crystal & space group & case & theory & remark & result & measured \\
\hline
InSc$_{2}$GaAl$_{2}$N$_{6}$ & Cm, #8 & - & PET-OMat-S+D3(BJ) (machine-learned potential) & - & formation energy from the elements -1.2 eV atom⁻¹ & - \\
Cd$_{3}$ZnSe$_{2}$S$_{2}$ & Pmm2, #25 & - & DFT (PBE) & - & incompressibility 51 GPa & - \\
LaYTa$_{2}$O$_{8}$ & P2, #3 & substitutional W on the Ta site (site 1 of 2), 1 in 4 & DFT (PBE) & - & unit-cell parameter a 5.244 Å; lattice parameter b 5.680 Å; unit-cell parameter c 5.403 Å; ⟨d⟩ from the doped site to its 6 NNs 2.026 Å; change in cell volume per atom -0.320 % & - \\
BaAgNiP$_{2}$ & I$\bar{4}$m2, #119 & - & DFT (PBEsol) & - & mean atomic volume 19 Å^3/atom & - \\
Mn$_{3}$PdTe$_{4}$ & C2/m, #12 & - & HSE06 hybrid DFT & - & largest single-site spin moment (m$_{max}$) 4.390 Bohr magnetons & - \\
FeCo6 & R-3m & - & DFT (PBEsol) & - & unit-cell parameter a 2.458 Å; unit-cell parameter c 42.24 Å; ρ$_{calc}$ 9.232 g/cc; mean distance to the closest neighbouring atom 2.445 Å; shortest interatomic distance d$_{min}$ 2.442 Å & - \\
PtNiSi$_{2}$ & Pmn2$_{1}$, #31 & - & DFT (PBEsol) & - & unit-cell parameter a 3.499 Å; lattice parameter b 5.340 Å; unit-cell parameter c 5.755 Å; ρ$_{calc}$ 9.572 g/cc; mean distance to the closest neighbouring atom 2.345 Å; shortest interatomic distance d$_{min}$ 2.341 Å & - \\
HfSnS2Se2 & P2/m & neutral S vacancy, under +0.5% of biaxial strain in the (100) plane, 24-atom cell, from the pure elements & DFT-LDA & doubtful: it includes the strain energy of another functional's geometry & energy of formation 1.3 eV & - \\
Zn$_{3}$S$_{2}$Se & Cc, #9 & (010) surface plane, 17.2 Å film & DFT-LDA & - & CBM depth below vacuum 4.0 eV & - \\
Ti$_{3}$Zr$_{2}$N$_{5}$ & C2/m, #12 & - & PET-OMat-S (machine-learned potential) & - & formation energy from the elements -1.7 eV atom⁻¹ & - \\
Zn$_{3}$SeTe$_{2}$ & Cmc2$_{1}$, #36 & neutral Zn vacancy (site 1 of 3), 24-atom cell & DFT (PBE) & - & mean radial shift ⟨Δr⟩ of the defect's first neighbours (negative if inward) -0.177 Å; maximum host-atom displacement Δr$_{max}$ 0.201 Å & - \\
WCrS$_{2}$Se$_{2}$ & P3m1, #156 & - & rev-vdW-DF2 & - & unit-cell parameter a 3.181 Å; unit-cell parameter c 12.58 Å & - \\
CdSnSb$_{2}$ & R3m, #160 & (11$\bar{2}$0) surface plane, 6.9 Å film & DFT (PBEsol) & - & work function 4.8 eV & - \\
BaSrHfTiO$_{6}$ & I$\bar{4}$, #82 & - & DFT (PBE) & - & ρ$_{calc}$ 6.709 g/cc; mean distance to the closest neighbouring atom 2.165 Å; unit-cell parameter a 5.761 Å; unit-cell parameter c 8.164 Å; mean separation ⟨d⟩ between hafnium and its 6 closest neighbors 2.088 Å; mean separation ⟨d⟩ between titanium and its 6 closest neighbors 1.993 Å & - \\
PdTe$_{2}$ & P$\bar{3}$m1, #164 & - & PET-OMAD-S (machine-learned potential) & - & formation energy from the elements -0.3 eV atom⁻¹ & formation enthalpy -75.75 kJ/mol (298.15 K, solution calorimetry) \\
PtS$_{2}$ & Pa$\bar{3}$, #205 & - & DFT (PBEsol) & - & mean density of states in a window of roughly ±0.4 eV centred on E$_{F}$ 0.636 states/eV per atom & - \\